DFT results

With ωB97M-V/SMD//B3LYP-D4 with no outer waters, we obtain for aqueous [La(OH)3(H2O)4] (roughly pentagonal bipyramidal, singlet) an intrinsic atomic orbital charge on La of 1.73 e, a mean intrinsic atomic orbital charge per hydroxide ligand of -0.61 e, a mean intrinsic atomic orbital charge per water ligand of 0.03 e and an intrinsic atomic orbital charge on the most positive H of 0.415 e.